Computed values

[r²SCAN+rVV10] clean Rh(111) surface, reaction MoO2Cl2 → MoOCl2* + O*, lateral cell area: 0.99 nm² (remark: r2SCAN+rVV10's magnetism here may be an artefact): Bader charge on the reacting Rh atom in the transition state = 0.05 e, Bader charge on the reacting Mo atom in the transition state = 1.79 e, Bader charge on the reacting O atom in the transition state = -0.80 e